Simulation summary

With optB86b-vdW, we obtain for Pt8AgAu [P2/m] a density of states within about 0.2 eV of the Fermi energy of 1.413 states/eV per atom.

With TASK, we obtain for tetragonal TaMo8 [I4/mmm, No. 139] (remark: doubtful: the k-mesh, or the interpolation on it, may be too coarse) a density of states within about 0.2 eV of the Fermi energy of 0.499 states/eV per atom.

With DFT-PBEsol, we obtain for B19 TiPd (-1.2% uniaxial strain along [100]) a density of states within about 0.2 eV of the Fermi energy of 1.177 states/eV per atom, an avg. Fermi velocity vF of 2.913 10⁵ m/s, a total energy per atom referenced to zero strain of 1.054 meV per atom and an applied uniaxial stress (σ > 0 for tension) of -2.117 GPa.

With DFT-PBEsol, we obtain for cubic La6In2N [Fm-3m, No. 225] a density of states within about 0.2 eV of the Fermi energy of 0.960 states/eV per atom.

Calculations on monoclinic In3GeBi [P21/m, No. 11] (on the lattice of In3SnBi) with DFT (LDA) (remark: doubtful) yield a density of states within about 0.2 eV of the Fermi energy of 0.318 states/eV per atom.

Calculations on tetragonal Ti2RuNi2Pt5 [P4/mmm, No. 123] (on the lattice of Ti2RuNi2Al5) with DFT-PBEsol yield a density of states within about 0.2 eV of the Fermi energy of 1.381 states/eV per atom.

With DFT-PBEsol, we obtain for Hf3TiCr2Si4 [Amm2] (+1% uniaxial strain along [100]) a density of states within about 0.2 eV of the Fermi energy of 0.527 states/eV per atom, a total energy per atom referenced to zero strain of 0.933 meV per atom and an applied uniaxial stress (σ > 0 for tension) of 1.943 GPa.

Calculations on orthorhombic Ni5Cu2Au2 [Immm, No. 71] (+2% biaxial strain in the (001) plane, other dimensions held) with DFT-PBEsol yield a density of states within about 0.2 eV of the Fermi energy of 1.422 states/eV per atom, a spin polarization P close to the Fermi level of -62.96 %, a largest local magnetic moment (spin contribution) of 0.380 Bohr magnetons and a mean in-plane stress σ∥ (positive = tensile) of 7.965 GPa.

With hybrid DFT (HSE06), we obtain for rhombohedral Sc2SbSe [R-3m, No. 166] (-2.4% biaxial strain in the (11-20) plane) a density of states within about 0.2 eV of the Fermi energy of 0.383 states/eV per atom, an avg. Fermi velocity vF of 6.098 10⁵ m/s, a total energy per atom referenced to zero strain of 13.09 meV per atom and a mean in-plane stress σ∥ (positive = tensile) of -4.045 GPa.

With DFT (LDA), we obtain for HfSSe [P63mc] (on the lattice of ReSSe) a density of states within about 0.2 eV of the Fermi energy of 0.819 states/eV per atom.

Calculations on trigonal MoSTe [P3m1, No. 156] (on the lattice of TiSTe) with rev-vdW-DF2 (remark: doubtful) yield a density of states within about 0.2 eV of the Fermi energy of 0.408 states/eV per atom.

Calculations on MoCo5 [Cmmm] with BEEF-vdW yield a density of states within about 0.2 eV of the Fermi energy of 1.169 states/eV per atom, a spin polarization P close to the Fermi level of -42.80 % and a largest local magnetic moment (spin contribution) of 1.403 Bohr magnetons.

Calculations on orthorhombic CuPtNi2Al2 [Amm2, No. 38] (+0.8% uniaxial strain along [001]) with DFT-PBEsol yield a density of states within about 0.2 eV of the Fermi energy of 0.436 states/eV per atom, a total energy per atom referenced to zero strain of 0.387 meV per atom and an applied uniaxial stress (σ > 0 for tension) of 1.109 GPa.

With WC, we obtain for orthorhombic Hf5Cr [Cmmm, No. 65] a density of states within about 0.2 eV of the Fermi energy of 1.173 states/eV per atom.

Calculations on Ru4CuAl5 [P4/mmm] (+3% uniaxial strain along [100], other dimensions held) with DFT (r2SCAN) yield a density of states within about 0.2 eV of the Fermi energy of 0.568 states/eV per atom, a total energy per atom referenced to zero strain of 10.29 meV per atom and an applied uniaxial stress (σ > 0 for tension) of 8.282 GPa.

With DFT (r2SCAN), we obtain for hexagonal PdTe a density of states within about 0.2 eV of the Fermi energy of 0.517 states/eV per atom, an avg. Fermi velocity vF of 5.780 10⁵ m/s, a Voigt–Reuss–Hill shear modulus of 19.23 GPa, a polycrystalline Young's modulus (Hill) of 54.37 GPa, a stiffness matrix element C11 of 137.8 GPa and a stiffness matrix element C12 of 105.5 GPa.